wurtzite AlN in P63mc, Si on Al's site, charge +1 | DFT-r2SCAN (remark: such values missed their lab check, which had only other elements) | initial-state Al 2p binding-energy shift from the perfect crystal (mean over 12 atoms 3.1 Å from the defect's centre) 0.62 eV
alpha-Al₂O₃ in R-3c, point defect Mg_Al, q = -1 | DFT-r2SCAN (remark: such values missed their lab check, which had only other elements) | initial-state Al 2p binding-energy shift from the perfect crystal (one atom 2.7 Å from the defect's centre) -0.57 eV | initial-state Al 2p binding-energy shift from the perfect crystal (mean over 3 atoms 2.8 Å from the defect's centre) -0.48 eV | initial-state Al 2p binding-energy shift from the perfect crystal (mean over 3 atoms 3.2 Å from the defect's centre) -0.45 eV